Computed values

Task: estimate the r2SCAN+U result for CrCaSrF7 (space group Pnma, orthorhombic).
Answer: mass-specific isochoric heat capacity at 298 K 0.676 kJ/(kg K)

Task: estimate the r2SCAN+U result for CeCrB2O6 (space group R-3, rhombohedral) (at 300 K).
Answer: size of cubic forces relative to harmonic forces in per cent for classical thermal motion 13, percentage share of four-phonon interactions in the scattering of heat-conducting phonons 6 and off-diagonal contribution to lattice thermal conductivity in percent 5

Q: What does r2SCAN with spin–orbit coupling give for electron carriers in MoMg3O6 (space group R3, rhombohedral)?
A: The maximum S²σ/τ at 300 K is 19 ×10¹⁰ W/(m K² s), the maximum S²σ/τ at 600 K is 26 ×10¹⁰ W/(m K² s) and the maximum S²σ/τ at 900 K is 25 ×10¹⁰ W/(m K² s).

Q: What does r²SCAN give for SnZnP2 (space group P-4m2, tetragonal)?
A: The single-crystal elastic constant C11 is 143 GPa, the single-crystal elastic constant C12 is 27.2 GPa, the single-crystal elastic constant C13 is 54.8 GPa, the single-crystal elastic constant C33 is 112 GPa, the single-crystal elastic constant C44 is 56.8 GPa and the single-crystal elastic constant C66 is 29.7 GPa.

Task: estimate the r²SCAN result for BaGe2O5 (space group Cmce, orthorhombic).
Answer: maximum phonon frequency 890 cm-1, mean phonon frequency 377 cm-1, Debye temperature from the mean phonon frequency 724 K, largest gap in the phonon spectrum 28 cm-1, zero-point energy 70.2 meV/atom and mass-specific isochoric heat capacity at 298 K 0.410 kJ/(kg K)

Q: What does r²SCAN give for Co2MnSe4 (space group Fd-3m) (at 600 K)?
A: The median phonon MFP for thermal transport is 47 nm, the median group velocity of heat-carrying phonons is 2.4 km/s and the median τ of heat-carrying phonons is 19 ps.

Q: What does HSE06 with spin–orbit coupling give for electrons in AgZnPO4 (space group P21/c)?
A: The Seebeck coefficient α for a doping density of 1e+18/cm³ at 900 K is -546 μV K⁻¹, the Seebeck coefficient α for a doping density of 1e+19/cm³ at 900 K is -350 μV K⁻¹ and the Seebeck coefficient α for a doping density of 1e+20/cm³ at 900 K is -166 μV K⁻¹.

Q: What does HSE06 with spin–orbit coupling give for electron carriers in TlSe-type InTlSe2?
A: The Seebeck coefficient α for a doping density of 1e+18/cm³ at 300 K is -383 μV K⁻¹, the Seebeck coefficient α for a doping density of 1e+19/cm³ at 300 K is -196 μV K⁻¹ and the Seebeck coefficient α for a doping density of 1e+20/cm³ at 300 K is -68 μV K⁻¹.

Q: What does r²SCAN give for In6Ca2BaO12 (space group P-6, hexagonal) (remark: without LO-TO splitting)?
A: The highest Γ-point phonon frequency is 612 cm-1.

Q: What does r²SCAN give for Al2PbO4 (space group Ama2, orthorhombic)?
A: The vibrational contribution to the free energy at 50 K is 76 meV/atom, the vibrational contribution to the free energy at 100 K is 74 meV/atom, the vibrational contribution to the free energy at 200 K is 64 meV/atom, the vibrational contribution to the free energy at 298 K is 46 meV/atom, the vibrational contribution to the free energy at 600 K is -40 meV/atom and the vibrational contribution to the free energy at 1000 K is -208 meV/atom.

Q: What does r²SCAN give for Pd2Sr3P4 (space group C2/m, monoclinic)?
A: The EPC constant λ is 0.68, the percentage of the electron-phonon coupling constant λ from the three lowest branches is 25 %, the superconducting T_c is 3.9 K, the anisotropic superconducting transition temperature is 6.5 K, the T_c^McMillan is 4.2 K and the superconducting transition temperature from the Allen–Dynes formula is 4.4 K.

Task: estimate the r2SCAN+U result for NiMgO2 (space group R-3m, rhombohedral) (at 300 K).
Answer: a-axis lattice thermal conductivity 27 W/mK, b-axis lattice thermal conductivity 27 W/mK and κ_lat (c axis) 22 W/mK

Q: What does r2SCAN with spin–orbit coupling give for electrons in Ba3WO6 (space group P-1)?
A: The maximum S²σ/τ at 300 K is 9.5 ×10¹⁰ W/(m K² s), the maximum S²σ/τ at 600 K is 23 ×10¹⁰ W/(m K² s) and the maximum S²σ/τ at 900 K is 31 ×10¹⁰ W/(m K² s).

Task: estimate the r2SCAN and r2SCAN+rVV10 result for 2H-MoSe2.
Answer: static dielectric constant κ 13.1
Experiment gives it a static permittivity of 20 (in the basal plane).

Task: estimate the r2SCAN with spin–orbit coupling result for electrons in AuCdSb (space group F-43m) (remark: The undoped crystal's own electrons and holes change the coefficient by 10 μV/K or more up to 10²¹ per cm³ at 300 K, up to 10²¹ at 600 K and up to 10²¹ at 900 K, and the second set's often at heavier doping and lower temperature too. Those values, of which some even have their sign reversed, hang on the overlap, and on giving electrons and holes the same relaxation time. r2SCAN can close a real gap. HSE06 gives these bands no gap).
Answer: Seebeck coefficient α for a doping density of 1e+18/cm³ at 300 K 2 μV K⁻¹, Seebeck coefficient α for a doping density of 1e+19/cm³ at 300 K 2 μV K⁻¹, Seebeck coefficient α for a doping density of 1e+20/cm³ at 300 K 1 μV K⁻¹ and Seebeck coefficient α for a doping density of 1e+21/cm³ at 300 K -2 μV K⁻¹

Task: estimate the r2SCAN with spin–orbit coupling result for electrons in Ag2CuPO4 (space group P1) (remark: The undoped crystal's own electrons and holes change the coefficient by 10 μV/K or more up to 10¹⁸ per cm³ at 600 K and up to 10¹⁹ at 900 K, and the second set's often at heavier doping and lower temperature too. Those values hang on the gap, and on giving electrons and holes the same relaxation time. r2SCAN usually makes a gap too narrow. HSE06 gives these bands a gap of 1.60 eV).
Answer: Seebeck coefficient α for a doping density of 1e+18/cm³ at 300 K -507 μV K⁻¹, Seebeck coefficient α for a doping density of 1e+19/cm³ at 300 K -311 μV K⁻¹, Seebeck coefficient α for a doping density of 1e+20/cm³ at 300 K -130 μV K⁻¹ and Seebeck coefficient α for a doping density of 1e+21/cm³ at 300 K -27 μV K⁻¹

Q: What does r²SCAN give for InAuHo (space group P-62m, hexagonal)?
A: The bulk resistivity at room temperature is 39.0 μΩ cm.

Task: estimate the r2SCAN and HSE06 result for NaO3 (space group Imm2, orthorhombic).
Answer: static dielectric constant κ 4.5

Q: What does HSE06 with spin–orbit coupling give for valence-band holes in Bi2Rh (space group P2_1/c, monoclinic)?
A: The Seebeck coefficient α for a doping density of 1e+18/cm³ at 600 K is 15 μV K⁻¹, the Seebeck coefficient α for a doping density of 1e+19/cm³ at 600 K is 19 μV K⁻¹, the Seebeck coefficient α for a doping density of 1e+20/cm³ at 600 K is 57 μV K⁻¹ and the Seebeck coefficient α for a doping density of 1e+21/cm³ at 600 K is 88 μV K⁻¹.

Task: estimate the r²SCAN result for InPd5S (space group P4/mmm, tetragonal).
Answer: EPC constant λ 0.35, percentage of the electron-phonon coupling constant λ from the three lowest branches 25 %, superconducting T_c 0.00 K, anisotropic superconducting transition temperature 0.14 K, electronic heat capacity coefficient renormalised by electron-phonon coupling 11 mJ/(K² mol of formula units) and electronic density of states N(E_F) for both spin directions 0.47 per eV per atom

Task: estimate the r2SCAN+U result for layered CoLiO2 (at 600 K).
Answer: a-axis lattice thermal conductivity 16 W/mK, b-axis lattice thermal conductivity 16 W/mK and κ_lat (c axis) 3.7 W/mK

Q: What does r2SCAN+rVV10 give for vulcanite CuTe (remark: has imaginary modes; without LO-TO splitting)?
A: The highest Γ-point phonon frequency is 209 cm-1.

Q: What does r²SCAN give for C2H12N6O8S2Zn (space group I-42d, tetragonal)?
A: The powder SHG coefficient is 0.67 pm/V, the max. d_SHG (all polarizations parallel) is 0.92 pm/V and the Miller's ratio is 0.270 pm/V.

Task: estimate the r2SCAN with spin–orbit coupling result for electron carriers in rock-salt GaN (space group Fm-3m, cubic) (remark: The undoped crystal's own electrons and holes change the coefficient by 10 μV/K or more up to 10¹⁸ per cm³ at 900 K, and the second set's often at heavier doping and lower temperature too. Those values hang on the gap, and on giving electrons and holes the same relaxation time. r2SCAN usually makes a gap too narrow. HSE06 gives these bands a gap of 1.90 eV).
Answer: Seebeck coefficient α for a doping density of 1e+18/cm³ at 900 K -533 μV K⁻¹, Seebeck coefficient α for a doping density of 1e+19/cm³ at 900 K -359 μV K⁻¹ and Seebeck coefficient α for a doping density of 1e+20/cm³ at 900 K -174 μV K⁻¹